The band of the O-H stretch of weakly hydrogen-bonded OH bonded to two Al (the lower in wavenumber of 2 such; one mode per cell) at the reacting site after the step O-H* + SiMe2(NMe2)2 → O-SiMe2(NMe2)* + HNMe2 on OH-terminated α-Al₂O₃(0001) with 15.3 bridging OH nm⁻² (1.4 nm² cell) was studied in DFT (PBEsol) (remark: the product may have lower forms), where its mean length of the stretching bonds equals 0.969 Å.
Within rev-vdW-DF2//r²SCAN+rVV10, CoCp(CO)2 adsorbed on β-Si3N4(0001) with 6.0 F and 6.0 NH per nm² (coverage 0.67 per nm², intact) (remark: not checked against measurements) is found to have an adsorption energy (negative if bound) of -0.52 eV.
Within r2SCAN meta-GGA, interstitial H in amorphous InGaZnO4 of low density (5.24 g/cm³) (charge +1, as a hydroxyl whose O is bonded to Ga at 1.94 Å, Zn at 2.11 Å, In at 2.24 Å, with the next O 2.39 Å from H) (remark: a learned potential made the glass; this method's wavenumbers just missed their lab check) is found to have a harmonic O-H stretch wavenumber of 3638 cm-1, a O-H bond length of 0.974 Å and a Bader charge of H of 0.62 e.
Within LAK on r²SCAN geometries, an O atom (bonded to 3 In; 3.18 Å from the defect) at an O vacancy holding two H (charge +2; as one H on metal and a hydroxyl; the missing O was bonded to 4 In; nearest metals In at 1.9 Å, In at 2.2 Å, In at 2.3 Å, In at 2.5 Å and In at 3.7 Å) in glassy In₂O₃ (remark: such values missed their lab check; a learned potential made the glass) is found to have a quadrupole coupling C_Q of ¹⁷O of 4.55 MHz.
V_O containing one H in amorphous In_1Ga_2Zn_1O_x (mean over sites) was studied in r2SCAN meta-GGA (remark: a learned potential made the glass; not checked against measurements; leaves out levels buried in the valence band, so may be too shallow; some of its traps are shallow in r2SCAN, and may ionise in a larger cell), where its filled Kohn-Sham defect level relative to the conduction band minimum (charge -1) equals -0.50 eV.
Ru incorporated on the Zr sublattice (Ru_Zr) in m-zirconia (net spin 1 μB at charge -3 and 0 μB at charge -4, in a metastable form at charge -3) was studied in DD-r²SCAN (remark: one charge is never the lowest (negative U); a lower electronic state was found; the carrier changes its orbital on the way; one vibration describes it poorly; such barriers missed their lab check, and real ones can be far lower), where its classical capture barrier from the configuration-coordinate curves (electron capture at charge -3) equals 0.24 eV and its Marcus capture barrier (electron capture at charge -3) equals 0.10 eV.
gaseous GeF4(OMe2) (name: (dimethyl ether)tetrafluorogermanium) was studied in binary-encounter-Bethe (BEB) theory on Hartree-Fock orbitals with an ωB97M-V threshold (remark: not checked against measurements), where its peak total electron-impact ionization cross section equals 12.4 Å² and its electron energy at the peak of the ionization cross section equals 104 eV.
Within HSE06-D3(BJ)//r²SCAN+rVV10 with a CCSD(T) cluster correction, the etch step (*Si)3Si(NH2) + HF(g) → (*Si)2SiF(NH2) + *SiH (HF breaking the Si-Si back bond) on Si(111), with one H on each top Si atom (1.15 nm² cell) (remark: r2SCAN+rVV10 missed its lab check on barriers) is found to have an activation barrier (from the adsorbed state) of 2.28 eV, a transition-state energy (relative to the separated reactants) of 1.84 eV and a reverse barrier of 2.16 eV.
an isolated pair of neutral Br and Hg atoms (lowest electronic state found, relative to the separate atoms) was studied in scalar-relativistic LDA (remark: not checked against measurements), where its interaction energy (1.4 Å apart) equals 38.65 eV, its interaction energy (1.5 Å apart) equals 24.58 eV, its interaction energy (1.6 Å apart) equals 15.31 eV, its interaction energy (1.8 Å apart) equals 5.145 eV, its interaction energy (2 Å apart) equals 0.831 eV and its interaction energy (2.2 Å apart) equals -0.848 eV.
Within r2SCAN meta-GGA, an O vacancy with added NH near the interface of amorphous Al2O3 on amorphous InGaZnO4 (1.5 Å into the amorphous InGaZnO4 from interface 1) (remark: one site in one model; a nearby site is lower; a lower state of another sort isn't counted; a lower structure may be missing; the passivant doesn't stay bonded at the defect; includes a wider rearrangement of the stack; not checked against measurements) is found to have a binding energy (positive if bound) relative to a free NH radical (Fermi level at the VBM of amorphous InGaZnO4) of 3.83 eV.
Within scalar-relativistic CCSD(T), an isolated neutral Ni–Ta atom pair (lowest electronic state found, head-on collision, by centre-of-mass energy) (remark: not checked against measurements; less sure, as one determinant describes the pair poorly) is found to have a distance of closest approach (at 300 eV) of 0.847 Å.
gaseous FeCp (name: (cyclopentadienyl)iron) was studied in ωB97M-V//ωB97X-D3(BJ), where its Fe 4s share of the extra electron's orbital in the relaxed anion equals 62 %, its Fe 3d share of the extra electron's orbital in the relaxed anion equals 30 %, its share of the extra electron's orbital in the relaxed anion that lies outside the free atoms' occupied shells equals 8 % and its root-mean-square radius of the extra electron's orbital in the relaxed anion equals 2.0 Å.
Within HSE06 on r²SCAN geometries, an O atom (bonded to 4 In; 3.34 Å from the defect) at interstitial H (charge -1; as a hydroxyl; nearest metals In at 2.7 Å, In at 2.7 Å, In at 2.9 Å, In at 3.0 Å and Ga at 3.0 Å) in amorphous In-Ga-Zn-O (In:Ga:Zn = 3:1:1) (remark: such values missed their lab check; a learned potential made the glass; metals trap two of the electrons, and in HSE06 such forms are almost never as stable as charge +1) is found to have a quadrupole coupling C_Q of ¹⁷O of -1.98 MHz.
Within RPBE//rev-vdW-DF2, cyclo[C(CH₂CH₃)CH(O)CHCHCHCH]* + O* → cyclo[C(CH₂CH₂)CH(O)CHCHCHCH]* + OH* on Ru(101̄1) is found to have an activation barrier from the separately adsorbed reactants of 1.77 eV.
Within HSE06 ΔSCF, an O atom (bonded to 3 Al at 1.80 to 1.86 Å; 4.1 Å from the defect's centre; 2.8 Å into the amorphous Al2O3 from the interface) at interstitial H (charge -1; 0.1 Å into the amorphous HfO2 from the interface) in a stack of amorphous Al₂O₃ capped with amorphous HfO₂ (remark: atoms' shifts narrowly missed their lab check; one small model of the interface; includes a wider rearrangement of the stack) is found to have a core-level O 1s binding-energy shift (relative to the same atom without the defect) of -0.11 eV.
tetragonal Ga₆Y (P4/nbm) (r2SCAN structure) was studied in LAK + Boltzmann transport with a constant mean free path (remark: the same calculation in r2SCAN missed its lab check; so anisotropic that a polycrystal's value can lie far from the mean), where its apparent carrier density from the size of the mean Hall coefficient at 295 K equals 1.86 ×10²² cm⁻³ and its Hall mobility at 295 K per nm of mean free path equals 1.26 cm²/(V s).